First-principles data

Q: What does PBEsol on HSE06 geometries give for an O vacancy (charge +2; 0.4 Å into the orthorhombic Hf0.5Zr0.5O2 from the interface; nearest its centre are O at 1.6 Å, Hf at 2.2 Å and Zr at 2.3 Å) in a stack of orthorhombic Hf0.5Zr0.5O2(100) slab supported on non-crystalline SiO2 (remark: atoms' shifts narrowly missed their lab check; one small model of the interface; the alloy is an ordered stand-in; atoms move off their sites)?
A: The defect-induced initial-state Zr 3d core-level shift for one atom 3.5 Å from the defect center is 0.51 eV, the defect-induced initial-state O 1s binding-energy shift for one atom 3.6 Å from the defect center (lower-valued of 2 site types at that distance) is 0.37 eV and the defect-induced ΔEB(O 1s) (initial state, averaged over 2 atoms 3.6 Å from the defect center, higher of 2 distinct values there) is 0.47 eV.

Q: What does PBEsol on r2SCAN geometries give for F on O's site (1.3 Å outside the electrode's outer plane that the polarization points away from; nearest its centre are F at 0.0 Å, Zr at 2.2 Å and Ti at 2.3 Å) in a stack of TiN(111)–orthorhombic Hf0.5Zr0.5O2–TiN(111) sandwich structure with its oxygen content raised by 5.6 atoms/nm² (remark: atoms' shifts narrowly missed their lab check; one small model of the interface; the oxide has a head-to-head domain wall)?
A: The defect-induced initial-state Zr 3d core-level shift for one atom 2.2 Å from the defect center is 0.20 eV, the initial-state contribution to the defect-induced Ti 2p binding-energy shift ΔEB, averaged over 2 atoms at a distance of 2.3 Å from the defect center is -0.18 eV, the defect-induced initial-state Ti 2p core-level shift for one atom 2.4 Å from the defect center is -0.26 eV, the initial-state contribution to the defect-induced O 1s binding-energy shift ΔEB, averaged over 2 atoms at a distance of 2.8 Å from the defect center is 0.05 eV, the defect-induced initial-state N 1s core-level shift for one atom 2.9 Å from the defect center is 0.03 eV and the initial-state contribution to the defect-induced O 1s binding-energy shift ΔEB, averaged over 3 atoms at a distance of 2.9 Å from the defect center is 0.08 eV.

Task: estimate the PBEsol on HSE06 geometries result for interstitial H (charge -1; 0.1 Å into the amorphous Al2O3 from the interface; nearest its centre are H at 0.0 Å, Zr at 2.0 Å and Zr at 2.0 Å) in a stack of a-ZrO2 on a-Al2O3 (remark: atoms' shifts narrowly missed their lab check; one small model of the interface).
Answer: defect-induced initial-state Zr 3d binding-energy shift for one atom 2.0 Å from the defect center (lower-valued of 2 site types at that distance) -0.36 eV, initial-state Zr 3d core-level shift (CLS) in binding energy due to the defect for a single atom at 2.0 Å from its centre (higher in value of 2 inequivalent sites there) -0.27 eV, defect-induced initial-state O 1s core-level shift for one atom 2.2 Å from the defect center -0.65 eV, defect-induced initial-state O 1s binding-energy shift for one atom 2.3 Å from the defect center (lower-valued of 2 site types at that distance) -0.26 eV, initial-state O 1s core-level shift (CLS) in binding energy due to the defect for a single atom at 2.3 Å from its centre (higher in value of 2 inequivalent sites there) -0.14 eV and defect-induced initial-state O 1s core-level shift for one atom 2.4 Å from the defect center -0.10 eV